DFT results

When the point defect Ga_{Si} in alpha-quartz SiO2 (space group #154) (in its lowest form at each charge) is calculated with HSE06 (remark: the supercell may bias an open shell's anisotropy; not checked against measurements), the formation energy sensitivity to equibiaxial tensile strain in the (001) plane for the defect with charge 0, ∂E_form/∂ε is -46 meV/%, the rate of change of the formation energy with uniaxial-stress tensile strain along [100], q = 0, lowest value over orientations is -31 meV/% and the dE_f/dε for uniaxial stress ∥ [100] (ε > 0 in tension, q = 0, max. over orientations) is -6 meV/%.
We ran HISS on a stack of La-doped HfO2/SiO2 on Si(001) (interface 3, the second interface of SiO2 with HfO2) (remark: one small model of the interface; the same calculation in HSE06 missed its lab check) and found that its valence band offset, VBM of amorphous SiO2 minus VBM of amorphous HfO2 is -1.07 eV and its E_CBM(a-HfO2) − E_CBM(a-SiO2) is -1.11 eV.
When the reaction Co(cyclo[C(CHCH3)CHCHCHCH])(EtCp)* → Co(EtCp)* + cyclo[C(CHCH3)CHCHCHCH]* on Co(0001) is calculated with rev-vdW-DF2 (remark: this method puts whole depositions too far uphill), the surface reaction energy ΔE, each adsorbate in its own cell is -0.76 eV.
When a Ga atom (bonded to 4 O; 3.87 Å from the defect) at an O vacancy (charge +2; the missing O was bonded to 2 Ga and 2 Zn; nearest metals Ga at 2.1 Å, Zn at 2.4 Å, Zn at 2.8 Å, Ga at 3.0 Å and Zn at 3.4 Å) in a-GaZnO (Ga:Zn = 1:2) is calculated with HSE06 on r2SCAN geometries (remark: such values missed their lab check; a learned potential made the glass; includes a lasting rearrangement of the glass), the ⁷¹Ga quadrupole coupling constant (C_Q) is -17.1 MHz.
When a Zn atom (neighbours O at 1.94, 1.96 and 2.00 Å; H at 1.68 Å; nearest metal Zn at 3.06 Å; 1.68 Å from the defect) at an O vacancy holding one H (charge +1; as H on metal; the missing O was bonded to 3 In and 1 Zn; nearest metals Zn at 1.7 Å, In at 2.2 Å, In at 2.5 Å, In at 2.6 Å and In at 3.4 Å) in amorphous In-Ga-Zn-O (In:Ga:Zn = 3:1:2) is calculated with r²SCAN (remark: such values missed their lab check; a learned potential made the glass; includes a lasting rearrangement of the glass), the ⁶⁷Zn quadrupolar coupling constant C_Q is 15.5 MHz and the electric-field-gradient (EFG) asymmetry η is 0.79.
We ran PBE0-D3(BJ)//ωB97X-D3(BJ) on the gas-phase abstraction Pt(acac)2 + OH → Pt(CH3C(O)CHC(CH2)O)(acac) + H2O (acac: acetylacetonate) (remark: the same calculation in ωB97M-V missed its lab check on activation energies) and found that its Δ‡H at 298 K (doublet PES, referenced to separated reactants) is -19.8 kJ mol⁻¹.
When the reaction O-H* + O-Mg(C5H5)* → (O)2Mg* + CpH (later ligand exchange; following O-H* + MgCp2 → O-Mg(C5H5)* + CpH; the grafted Mg is bonded to one O and one OH of the surface) on a-InGaZnO4 with 6.9 OH/nm² (1.16 nm² cell) is calculated with r2SCAN+rVV10 (remark: not checked against measurements; one patch of a glass that a learned potential made), the energy change of reaction to the separated products at the most favorable site identified is 0.65 eV.
We ran HSE06 ΔSCF on r2SCAN geometries on the point defect Ca_{In} in bixbyite In2O3 (space group #206) (charge -1, on the In site with 6 O at 2.18 Å, atom: In with 6 O at 2.14 to 2.26 Å, 3.4 Å from the defect) (remark: such values missed their lab check, which had only other elements) and found that its In 3d XPS chemical shift vs. the equivalent site in the defect-free crystal is -0.43 eV and its ΔE_B(In 3d) relative to the perfect-crystal In site average is -0.42 eV.